Calculated properties

## complexation reaction [CrO2(OH)2] + H2O2 ⇌ [CrO2(O2)(H2O)] + H2O in aqueous medium, ligand, in any protonation state: peroxide
ωB97M-V/SMD//B3LYP-D4 with no outer waters results
remark: not checked against measurements, and ωB97M-V/SMD's mean absolute error on binding constants is 8.1 log units
log10 of the equilibrium constant at 25 °C: 2.4
standard Gibbs energy of reaction at 25 °C: -14.0 kJ/mol